Calculated properties

ωB97M-V//r2SCAN+rVV10 with a CCSD(T) cluster correction predicts that the reaction N-SiCl3* + N2H4 → N-SiCl2(NHNH2)* + HCl (co-reactant's ligand exchange; following N-H* + SiCl4 → N-SiCl3* + HCl; the grafted Si is bonded to one NH of the surface) on β-Si<sub>3</sub>N<sub>4</sub>(0001) with mixed NH<sub>2</sub> (6.0 per nm²) and NH (6.0 per nm²) termination (1.50 nm² slab cell) (remark: not checked against measurements) has a ΔE<sub>ads</sub> before reaction (negative if bound) of -0.60 eV.
r2SCAN+rVV10 predicts that (Li, Si)-codoped w-AlN with Li on 8.33% and Si on 16.7% of cation sites (fully relaxed, single Al<sub>36</sub>Si<sub>8</sub>Li<sub>4</sub>N<sub>48</sub> SQS, single domain) has an e33 (clamped-ion) of -0.44 C/m², a relaxed-ion minus clamped-ion piezoelectric constant e33 of 1.82 C/m² and a clamped-ion elastic stiffness constant c33 of 493 GPa.